r2SCAN ΔSCF on r2SCAN+rVV10 geometries run on SiO2(101) (α-cristobalite, single SiOH: 4.9 nm⁻²), C atom (in C6H19N3Sb; bonded to 3 H and N; C-N 1.45 Å; one of 4 alike) of reacted Sb(NMe2)3 (turned into C6H19N3Sb (with H from the slab, on O)), adsorbate coverage of 0.61 per nm² (remark: not checked against measurements; other products may be lower) finished: initial-state part of the C 1s shift (relative to C bonded to 3 H and N in gaseous Sb(NMe2)3) = 0.89 eV